DFT results

| Compound | Space group | System | Theory | Remark | Result |
|---|---|---|---|---|---|
| HfMoP | P-62m | - | r2SCAN | - | basal-plane resistivity due to electron-phonon scattering at 300 K 66.42 μΩ cm; ρc (phonon-limited, 300 K) 27.03 μΩ cm; total EPC strength λ 0.275; electron mean free path at 300 K 6.702 nm |
| Ge2Si | I4_1/amd | -1% isotropic strain within the (110) plane | MS2 | - | E(ε) − E(0) 2.172 meV/atom; average in-plane stress (tensile positive) -1.618 GPa |
| Ba2MnTeO6 | Fm-3m | - | PBEsol | not the ground state | magnetization M 0.50 μB/atom |
| SnGeMnTe4 | Cm | - | r2SCAN | - | ρ_calc 6.079 g cm⁻³; mean distance to the closest neighbouring atom 2.807 Å; unit-cell edge length a 15.27 Å; cell length b 4.061 Å; unit cell dimension c 7.372 Å; β (conventional cell) 115.2 degrees |